Within DFT-HSE06, Heusler AlVFe2 (temperature: 300, grain: 50) is found to have a c-axis lattice thermal conductivity at 300 K from the Boltzmann transport equation with HSE06 of 104.89 W/m·K. In the lab, AlVFe2 (Fm-3m) shows a thermal conductivity of 27 W/(m K) (298 K).